Simulation summary

ordered Ba$_2$CN$_2$BrI$_{0.5}$Cl$_{0.5}$ [P1] by HSE06 hybrid DFT => alloy formation enthalpy from the Cm parent compounds Ba$_2$CN$_2$BrI and Ba$_2$CN$_2$BrCl 5.668 meV per atom